Computed values

DFT-LDA gives Ga7AlS8 (P3m1) a hole effective mass (harmonic mean over directions) of 0.487 m₀.
GGA-PBEsol predicts that Sc2GeO4 (R-3m) (at 4.5 GPa) has a hole effective mass (harmonic mean over directions) of 2.135 m₀.
rVV10 predicts that monoclinic AsSeI (C2/m, #12) has a hole effective mass (harmonic mean over directions) of 0.677 m₀, a G_VRH of 7.80 GPa, a polycrystalline Young's modulus (Hill) of 21.11 GPa and an isotropic Poisson ratio (VRH) of 0.353.
optB88-vdW predicts that orthorhombic HfO3 (Cmcm, #63) (+0.5% biaxial strain in the (010) plane) (remark: doubtful) has a hole effective mass (harmonic mean over directions) of 3.211 m₀.
r²SCAN predicts that monoclinic Li3VO4 (lithium orthovanadate) (P2/c, #13) has a hole effective mass (harmonic mean over directions) of 1.420 m₀.
GGA-PBEsol predicts that cubic AsAuF6 (Fm-3m, #225) (on the lattice of SbAuF6) (remark: doubtful) has a hole effective mass (harmonic mean over directions) of 2.767 m₀.
GFN1-xTB (tight binding) predicts that rhombohedral B5PAs3Sb (R3m, #160) (-1% biaxial strain in the (0001) plane) has a hole effective mass (harmonic mean over directions) of 0.221 m₀.
r²SCAN gives NaBaPbNbO6 (F-43m) (remark: doubtful) a hole effective mass (harmonic mean over directions) of 1.521 m₀.
GGA-PBEsol predicts that rhombohedral LiScBi2O6 (R3, #146) has a hole effective mass (harmonic mean over directions) of 2.022 m₀, a G_VRH of 35.87 GPa, a polycrystalline Young's modulus (Hill) of 88.48 GPa, an elastic constant C11 of 182.1 GPa and an elastic constant C12 of 82.21 GPa.
r²SCAN predicts that tetragonal LiAgB2S4 (I-4, #82) (+3.38% shear strain between [110] and [001]) (remark: doubtful) has a hole effective mass (harmonic mean over directions) of 1.086 m₀.
GLLB-SC gives Pb3Sb2O8 (C2/m) a hole effective mass (harmonic mean over directions) of 1.645 m₀.
GGA-PBEsol gives tetragonal KGaGeO4 (I-4, #82) (-3% uniaxial strain along [110]) a hole effective mass (harmonic mean over directions) of 4.041 m₀, an elastic strain energy of 2.864 meV/atom and a σ_uniaxial (tensile > 0) of -1.764 GPa.
MGGAC gives monoclinic Sr5N2Se2 (C2/m, #12) (at 8 GPa) a hole effective mass (harmonic mean over directions) of 1.021 m₀.
DFT-LDA predicts that monoclinic C7H4Br2S (P21/m, #11) (remark: doubtful) has a hole effective mass (harmonic mean over directions) of 3.712 m₀.
LAK gives rhombohedral Al4Ti3O12 (R-3, #148) a hole effective mass (harmonic mean over directions) of 1.097 m₀.
r²SCAN gives triclinic Cu2ZnCdGa2S6 (P1, #1) (+2.4% biaxial strain in the (001) plane) a hole effective mass (harmonic mean over directions) of 0.494 m₀ and a ⟨σ_∥⟩ (tension positive) of 3.475 GPa.